α-quartz SiO$_2$(0001) with 9.7 geminal silanol groups per nm², reaction O-H* + InMe3 → O-InMe2* + CH4 (first ligand exchange), 1.44 nm² slab cell by ωB97M-V//r²SCAN+rVV10 with a CCSD(T) cluster correction (remark: not checked against measurements) => E$_{ads}$ of the unreacted molecule (negative = bound) -0.72 eV, E$_{rxn}$ (separated products vs. separated reactants) -2.01 eV, ΔE$_{rxn}$ from the separated reactants to the adsorbed products, prior to desorption -2.17 eV, product desorption energy 0.17 eV
H/Ge(100)-(2×1) with H-Ge-Ge-H dimers, etch step (*Ge)2(*GeH)GeH + HBr(g) → (*Ge)(*GeH)GeHBr + *GeH (HBr breaking the Ge-Ge back bond), periodic slab with a lateral area of 1.28 nm² by rev-vdW-DF2//r²SCAN+rVV10 (remark: not checked against measurements) => adsorption energy ΔE$_{ads}$ of the unreacted species (more negative = more strongly bound) -0.22 eV, energy of reaction (infinitely separated reactants to product) -0.01 eV
H/Si(100)-(2×1) with H-Si-Si-H dimers, etch step (*Si)2(*SiH)SnH + HCl(g) → (*Si)(*SiH)SnHCl + *SiH (HCl breaking the Sn-Si back bond; Sn in place of the reacting Si atom), periodic slab with a lateral area of 1.18 nm² by rev-vdW-DF2//r²SCAN+rVV10 (remark: not checked against measurements) => adsorption energy ΔE$_{ads}$ of the unreacted species (more negative = more strongly bound) -0.19 eV, energy of reaction (infinitely separated reactants to product) -0.11 eV